PBEsol gives Cs2RbPF6 in Fm-3m (remark: doubtful) a mean electron mass of 1.12 m_e.
r2SCAN predicts that ordered In2As0.5P0.5Bi in I-4 (remark: without LO-TO splitting) has a top optical phonon of 293 cm-1.
r2SCAN gives scandium aluminum nitride (ScAl5N6) in P-4m2 (-1.6% (110) biaxial strain) (remark: without LO-TO splitting) a top optical phonon of 863 cm-1.
HSE06 predicts that Cs3RbCu2P2 in Pm has a volume of 32.7 Å³/atom.
r2SCAN predicts that tungsten hydride (WH) in P6_3/mmc (-4.5% biaxial (0001) strain at constant perpendicular cell length) has a lowest optical phonon at the zone centre (negative if imaginary) of 160.7 cm⁻¹.
PBEsol gives rubidium sodium oxide (RbNaO) in R-3m (remark: doubtful: it relaxed to a cell whose proportions differ from the given one's by over 8%) an energy of formation of -1.08 eV/atom.
rev-vdW-DF2 gives hafnium platinum germanide (HfPtGe) in P6_3mc an energy of formation of -0.86 eV/atom.
PBEsol gives intermetallic Co2NiAl in P4/mmm (under an applied pressure of 12 GPa) a net moment of 0.66 μB/atom.
EAM (force field) gives W2Cu in P-3m1 a volume of 15.3 Å³/atom.
rSCAN predicts that intermetallic SrCaAuBi in F-43m has a volume of 29.6 Å³/atom.
r2SCAN+SOC predicts that intermetallic Pd3Cu5 in Cmmm (remark: doubtful) has a density of states within about 0.2 eV of the Fermi level of 0.394 states/eV per atom.
MACE-MPA-0 (machine-learned potential) gives rubidium manganese tin sulfide (Rb2MnSnS4) in I-42m a volume of 28.0 Å³/atom.
GW (G0W0@r2SCAN) gives In2C3N6 in C2/m a calculated band gap of 2.86 eV.
PBEsol gives magnesium strontium antimonide (MgSr2Sb2) in P-3m1 a lowest optical phonon at the zone centre (negative if imaginary) of 64.09 cm⁻¹.
r2SCAN gives barium copper aluminum silicide (BaCuAlSi2) in I-4m2 an energy of formation of -0.32 eV/atom.
PBEsol+DMFT predicts that Ni5AuSn6 in R-3 (-2.25% biaxial strain in the (0001) plane) has a calculated band gap of 0.00 eV.